Calculated properties

Task: estimate the r2SCAN on HSE06 geometries result for As on Si's site next to Pt on Si's site in diamond cubic Si (space group Fd-3m) (charge 0, spin 1/2, about Cs symmetry, nucleus: Si with 1 Pt at 2.31 Å and 3 Si at 2.33 to 2.39 Å, 2.31 Å from the atom with the most spin) (remark: rough, as it's sensitive to the k-mesh; the isotropic part lacks core polarization).
Answer: ²⁹Si Fermi contact term 13.3 MHz and ²⁹Si anisotropic hyperfine parameter b (with A∥ = a + 2b) 0.18 MHz